First-principles data

PBEsol predicts that silicon in Fd-3m, #227 (in shear on (111) along [-1-12], other stresses relaxed) (remark: past the first instability in r2SCAN) has a true shear stress at a shear strain of 24.5% of 10.7 GPa, a true shear stress at a shear strain of 25.4% of 10.4 GPa, a true shear stress at a shear strain of 26.2% of 9.89 GPa and a true shear stress at a shear strain of 28% of 8.63 GPa.
PBEsol predicts that Ti in P63/mmc (in shear on (10-10) along [-12-10], other stresses relaxed) (remark: in r2SCAN the structure is unstable, or nearly so, even before it's strained; sensitive to the electronic smearing) has a true shear stress at a shear strain of 1.4% of 0.62 GPa, a true shear stress at a shear strain of 3.5% of 1.49 GPa, a true shear stress at a shear strain of 7% of 2.69 GPa, a true shear stress at a shear strain of 8.8% of 2.86 GPa, a true shear stress at a shear strain of 10.5% of 2.78 GPa and a true shear stress at a shear strain of 14% of 2.44 GPa.
PBEsol predicts that an ordered alloy with B substituting for 1 of 8 Al atoms in aluminum nitride in P63mc, #186 (wurtzite structure, neutral Al7BN8 cell of symmetry P3m1, in shear on (10-10) along [-12-10], other stresses relaxed) has a true shear stress at a shear strain of 1.4% of 1.81 GPa, a true shear stress at a shear strain of 3.5% of 4.47 GPa, a true shear stress at a shear strain of 7% of 8.63 GPa, a true shear stress at a shear strain of 10.5% of 12.2 GPa, a true shear stress at a shear strain of 14% of 15.0 GPa and a true shear stress at a shear strain of 17.5% of 16.8 GPa.
r2SCAN predicts that niobium in Im-3m, #229 (in shear on (123) along [-1-11], other stresses relaxed) (remark: the structure may change to another form before the highest stress) has a true shear stress at a shear strain of 17.5% of 5.81 GPa, a true shear stress at a shear strain of 21% of 6.19 GPa, a true shear stress at a shear strain of 22.8% of 6.04 GPa and a true shear stress at a shear strain of 24.5% of 5.57 GPa.
r2SCAN predicts that molybdenum in Im-3m, #229 (in shear on (110) along [001], other stresses relaxed) has a true shear stress at a shear strain of 21% of 18.2 GPa, a true shear stress at a shear strain of 24.5% of 20.2 GPa, a true shear stress at a shear strain of 28% of 21.7 GPa, a true shear stress at a shear strain of 31.5% of 22.5 GPa, a true shear stress at a shear strain of 35% of 22.1 GPa and a true shear stress at a shear strain of 38.5% of 20.7 GPa.
PBEsol gives Ta in Im-3m (in shear on (110) along [1-10], other stresses relaxed) a true shear stress at a shear strain of 1.4% of 0.80 GPa, a true shear stress at a shear strain of 3.5% of 2.03 GPa, a true shear stress at a shear strain of 7% of 3.89 GPa, a true shear stress at a shear strain of 10.5% of 4.96 GPa, a true shear stress at a shear strain of 11.4% of 4.99 GPa and a true shear stress at a shear strain of 12.2% of 5.09 GPa.
RPBE gives gallium arsenide in F-43m, #216 (under a constant hydrostatic tension of 2 GPa, in shear on (111) along [11-2], other stresses relaxed, stress and strain counted from the hydrostatic state) a true shear stress at a shear strain of 42% of 5.37 GPa and a true shear stress at a shear strain of 45.5% of 5.29 GPa.
RPBE predicts that alumina in R-3c, #167 (corundum-type structure, in shear on (01-12) along [01-1-1], other stresses relaxed) has a true shear stress at a shear strain of 1.4% of 2.30 GPa, a true shear stress at a shear strain of 3.5% of 5.75 GPa, a true shear stress at a shear strain of 7% of 11.3 GPa, a true shear stress at a shear strain of 10.5% of 16.6 GPa, a true shear stress at a shear strain of 14% of 21.5 GPa and a true shear stress at a shear strain of 17.5% of 26.1 GPa.
RPBE predicts that MoSi2 in I4/mmm (C11b structure, in shear on (001) along [110], other stresses relaxed) has a true shear stress at a shear strain of 21% of 31.1 GPa, a true shear stress at a shear strain of 24.5% of 32.1 GPa, a true shear stress at a shear strain of 26.2% of 31.8 GPa and a true shear stress at a shear strain of 28% of 30.4 GPa.
r2SCAN gives an ordered alloy with Al substituting for 1 of 4 Ga atoms in gallium nitride in P63mc, #186 (wurtzite structure, neutral Ga3AlN4 cell of symmetry P3m1, Al fills whole (0001) planes, in shear on (10-10) along [-12-10], other stresses relaxed) a true shear stress at a shear strain of 1.4% of 1.65 GPa, a true shear stress at a shear strain of 3.5% of 4.13 GPa, a true shear stress at a shear strain of 7% of 8.12 GPa, a true shear stress at a shear strain of 10.5% of 11.7 GPa, a true shear stress at a shear strain of 14% of 14.9 GPa and a true shear stress at a shear strain of 17.5% of 17.5 GPa.
PBEsol predicts that tungsten disilicide in I4/mmm, #139 (C11b structure, in shear on (001) along [100], other stresses relaxed) (remark: past the first instability in r2SCAN) has a true shear stress at a shear strain of 24.5% of 39.4 GPa, a true shear stress at a shear strain of 25.5% of 39.6 GPa, a true shear stress at a shear strain of 26.2% of 39.3 GPa, a true shear stress at a shear strain of 27.1% of 38.9 GPa and a true shear stress at a shear strain of 28% of 36.8 GPa.
PBEsol predicts that iridium in Fm-3m, #225 (in shear on (110) along [1-10], other stresses relaxed) (remark: past the first instability in r2SCAN) has a true shear stress at a shear strain of 29.8% of 32.5 GPa and a true shear stress at a shear strain of 31.5% of 30.7 GPa.